Computed values

## Rb3Mn2Br7(100) in #139, thickness t = 7.9 Å
PBEsol results
remark: not the ground state
surface energy: 0.16 J/m²

## IrAsTe(100) in #14, thickness t = 12.4 Å
HSE06 results
theoretical smallest direct gap: 1.155 eV

## Zn8SSe7 in #160, neutral point defect Zn_i, 48-atom supercell, elemental reference states
r2SCAN results
formation energy: 3.12 eV

## Cu5Ge in C2/m, neutral Ge-on-Cu antisite (site 2 of 3), 36-atom cell
BEEF-vdW results
density of states within about 0.4 eV of the Fermi level: 0.288 states/eV per atom